Formula	System	Method	Calculated widest gap in the density of states around EF [eV]	Calculated E_LUMO − E_HOMO [eV]
wolframite-type ScTaO4	Hf_Ta center, 12.5% Hf-doped	r²SCAN	4.542	0.000